Q: What does GGA-PBEsol give for cation-codoped polar orthorhombic HfO2 containing La (3.12% of cation sites) and V (3.12% of cation sites) (stress-free, one quasi-random Hf30LaVO64 cell, uniform polarization reversal with the polar and spacer layers swapping roles) (remark: not checked against measurements)?
A: The ΔE(reversed − initial), same dopant site occupancy is -1.3 meV per formula unit and the ½ΔP on switching, c-axis component is 49.5 μC/cm².

Q: What does r²SCAN+rVV10 give for polar orthorhombic (Pca21) ZrO2 with Mg on 3.12% of the cation sites and Nb on 6.25% of the cation sites (stress-free, one quasi-random Zr29Nb2MgO64 cell, uniform polarization reversal with the polar and spacer layers swapping roles) (remark: not checked against measurements)?
A: The ΔE(reversed − initial), same dopant site occupancy is -1.7 meV per formula unit and the ½ΔP on switching, c-axis component is 53.3 μC/cm².

Q: What does r²SCAN+rVV10 give for polar orthorhombic (Pca21) ZrO2 with Sc on 6.25% of the cation sites, compensating vacancies on 1.56% of the O sites and uncompensated vacancies on 3.12% of the O sites (stress-free, one quasi-random Zr30Sc2O61 cell, uniform polarization reversal through the tetragonal structure) (remark: not checked against measurements)?
A: The ΔE(reversed − initial), same dopant site occupancy is 10.0 meV per formula unit and the ½ΔP on switching, c-axis component is 48.9 μC/cm².

Q: What does r²SCAN give for polar orthorhombic (Pca21) HfO2 with Y on 6.25% of the cation sites and W on 3.12% of the cation sites (stress-free, one quasi-random Hf29Y2WO64 cell, uniform polarization reversal with the polar and spacer layers swapping roles) (remark: not checked against measurements)?
A: The ΔE(reversed − initial), same dopant site occupancy is 1.0 meV per formula unit and the ½ΔP on switching, c-axis component is 51.3 μC/cm².